DFT results

crystal & symmetry & functional & refractive index & birefringence & measured \\
\hline
FLiBe & I-42m, no. 121 & r2SCAN, of the electrons alone, at long wavelengths & 1.333 & 0.005 & Li2BeF4 (rhombohedral, R-3): refractive index 1.3, size of the birefringence 0.006 \\
Na3Sc(BO3)2 & P-3 & r2SCAN, of the electrons alone, at long wavelengths & 1.661 & 0.113 & - \\
Li2SeO4·H2O & P1, no. 1 & r2SCAN, of the electrons alone, at long wavelengths & 1.541 & 0.032 & - \\
Rb2W4O13 & P2, no. 3 & r2SCAN, of the electrons alone, at long wavelengths & 1.961 & 0.258 & - \\
Li2TlLuO4 & I-4m2 & r2SCAN, of the electrons alone & 2.232 & 0.106 & - \\
potassium lanthanum fluoride & P4/mmm, no. 123 & r2SCAN, of the electrons alone, at long wavelengths & 1.491 & 0.052 & - \\
LiTaWO6 & P-421m & r2SCAN, of the electrons alone, at long wavelengths & 2.146 & 0.201 & - \\
Ra2PdZrO6 & Fm-3m, no. 225 & r2SCAN, of the electrons alone, at long wavelengths & 2.612 & 0.000 & - \\
Sr3As11P3 & P21, no. 4 & r2SCAN, of the electrons alone, at long wavelengths & 3.159 & 0.274 & - \\
cesium peroxide & Immm, no. 71 & r2SCAN, of the electrons alone, at long wavelengths & 1.723 & 0.021 & - \\
CsAsO3 & Cmc21 & r2SCAN, of the electrons alone, at long wavelengths & 1.575 & 0.033 & - \\
RbBiO2 & C2/c, no. 15 & r2SCAN, of the electrons alone, at long wavelengths & 1.930 & 0.316 & - \\
Ba3Cu2Sc2O5S2 & I4/mmm, no. 139 & r2SCAN, of the electrons alone, at long wavelengths & 2.316 & 0.111 & - \\
NaLi5Sb2 & P4/mmm & r2SCAN, of the electrons alone, at long wavelengths & 2.869 & 0.002 & - \\
ThGe2N4 & I-4, no. 82 & r2SCAN, of the electrons alone, at long wavelengths & 2.446 & 0.095 & - \\
NaGe2N3 & Cmc21, no. 36 & r2SCAN, of the electrons alone, at long wavelengths & 2.162 & 0.088 & - \\